DFT results

Crystal  Symmetry  Case  Functional  Result
4H-SiC  -  pair made of a substitutional B impurity at the Si site and a substitutional Cl impurity at the C site (B_Si–Cl_C), 4H crystal, complex on hexagonal (h) carbon and cubic (k) silicon sites, Q = -1, electron spin 1/2, roughly C1 geometry  PBEsol on HSE06 geometries  net spin on all the B atoms 0.00 electrons; net spin on all the C atoms 0.32 electrons; net spin on all the Cl atoms 0.02 electrons; net spin on all the Si atoms 0.66 electrons
h-BN  P63/mmc  O on N's site next to O on N's site, at the measured lattice, charge +1, spin 1/2, about Cs symmetry  r²SCAN on HSE06 geometries  net spin on all the B atoms 0.79 electrons; net spin on all the N atoms 0.10 electrons; net spin on all the O atoms 0.10 electrons
MgO  Fm-3m  B on Mg's site next to Na on Mg's site, charge +1, spin 1/2, about C1 symmetry  r²SCAN on HSE06 geometries  net spin on all the B atoms 0.00 electrons; net spin on all the Mg atoms -0.01 electrons; net spin on all the Na atoms 0.00 electrons; net spin on all the O atoms 1.01 electrons